Simulation summary

## Ga on As's site near the interface of Al2O3 on cation-terminated In0.5Ga0.5As(001), 5.0 Å into the In0.5Ga0.5As from interface 1, the upper cation-terminated (001) face of In0.5Ga0.5As against Al2O3, at a site bonded to 2 Ga + 2 In
HISS results
remark: one site in one model; one charge is only metastable; the same calculation in HSE06 missed its lab check
transition level above valence band of In0.5Ga0.5As (-1/-2): 0.91 eV

## missing arsenic atom near the interface of In0.5Ga0.5As coherently grown on InP(001), 6.6 angstroms inside the In0.5Ga0.5As from interface 1, at a site with 2 Ga and 2 In bonds
r2SCAN results
remark: one site in one model; one charge is only metastable; not converged with the cell's size; the same calculation in HSE06 missed its lab check
transition level above valence band of In0.5Ga0.5As (+1/-1): 0.49 eV
transition level above valence band of In0.5Ga0.5As (0/-1): 0.46 eV
transition level above valence band of In0.5Ga0.5As (-1/-2): 0.87 eV